Simulation summary

ordered Sn0.5Ge0.25Si0.25 (space group P-6m2, no. 187), neutral Li_i center, 32-atom cell, from the pure elements; PET-OMat-S (machine-learned potential); ΔEf: -0.37 eV
Cu5Si(10-10) (space group P-62m, no. 189), 3.8 Å film; DFT-PBEsol; DOS near EF (about ±0.2 eV): 0.352 states/eV per atom